With SevenNet-l3i5+D3(BJ) (machine-learned potential), we obtain for LiGaO2 (P4/mmm) (+1.6% uniaxial strain along [001], other dimensions held) a strain energy of 3.124 meV atom⁻¹ and a uniaxial stress σ (positive in tension) of 7.259 GPa. With MACE-MPA-0 (machine-learned potential), we obtain for a 2D form of ZrSn3S8 (+0.75% uniaxial strain in its plane, at right angles to a shortest lattice vector) a strain energy of 0.445 meV atom⁻¹ and a uniaxial stress (tension positive) of 0.473 N/m. With DFT (PBEsol), we obtain for W2TeO9 (Cmmm) (-3.6% uniaxial strain along [001]) a strain energy of 39.56 meV atom⁻¹ and a uniaxial stress σ (positive in tension) of -24.69 GPa. With SevenNet-l3i5 (machine-learned potential), we obtain for ZrMoSi4 (P2) (+0.8% uniaxial strain along [001]) a strain energy of 0.419 meV atom⁻¹ and a uniaxial stress σ (positive in tension) of 1.100 GPa. With EAM (force field), we obtain for TiFe3Co2 (Cmmm) (-1% biaxial strain in the (010) plane) a strain energy of 2.470 meV atom⁻¹ and a mean in-plane stress σ_∥ (positive = tensile) of -3.339 GPa. With PET-MAD-S 1.6+D3(BJ) (machine-learned potential), we obtain for TiSi2O6 (C222) (-1.2% biaxial strain in the (100) plane) a strain energy of 2.117 meV atom⁻¹ and a mean in-plane stress σ_∥ (positive = tensile) of -1.780 GPa. With SevenNet-l3i5 (machine-learned potential), we obtain for SiGe7 (P-43m) (-1% biaxial strain in the (001) plane) a strain energy of 1.547 meV atom⁻¹ and a mean in-plane stress σ_∥ (positive = tensile) of -1.074 GPa. With DFT (PBE), we obtain for SnPbSi2Ge4 (I-4) (-1% biaxial strain in the (001) plane) a strain energy of 1.603 meV atom⁻¹ and a mean in-plane stress σ_∥ (positive = tensile) of -0.979 GPa. With PBE+D4, we obtain for InSb (+1% biaxial strain in the (111) plane) a strain energy of 1.753 meV atom⁻¹ and a mean in-plane stress σ_∥ (positive = tensile) of 0.811 GPa. Calculations on RbLuSe2 (R-3m) (+4.5% shear strain between [11-20] and [1-100]) with DFT (PBE) yield a strain energy of 5.083 meV atom⁻¹ and a shear stress σ_s of 1.207 GPa. With r2SCAN meta-GGA, we obtain for Al2AsSb (R3m) (+1.5% biaxial strain in the (0001) plane) a strain energy of 4.948 meV atom⁻¹ and a mean in-plane stress σ_∥ (positive = tensile) of 2.004 GPa. With CHGNet 0.3.0 (machine-learned potential), we obtain for a 2D form of BiSbTe3 (-1.5% uniaxial strain in its plane, at right angles to a shortest lattice vector) a strain energy of 0.333 meV atom⁻¹ and a uniaxial stress (tension positive) of -0.223 N/m.